Simulation summary

LaYNi₇ (space group R3m) / r2SCAN+rVV10 (remark: doubtful: it includes the strain energy of another functional's geometry) / mixing enthalpy with respect to R3̄m Y₂Ni₇ and R3̄m La₂Ni₇: 10.41 meV/atom